Simulation summary

Formula & Symmetry & Functional & Formation energy [eV per atom] \\
\hline
rhombohedral InCdSbS & No. 160 & BEEF-vdW & -0.34 \\